Computed values

Calculations on Pd_B in cubic AsB (site fraction 1/27) with mBEEF (remark: doubtful) yield a M_tot per cell of 0.180 Bohr magnetons and a largest atomic spin magnetic moment of 0.045 Bohr magnetons. With LAK, we obtain for Mo_Mg in MgO3Si ilmenite (site fraction 1/8) a M_tot per cell of 2 Bohr magnetons and a largest atomic spin magnetic moment of 1.707 Bohr magnetons.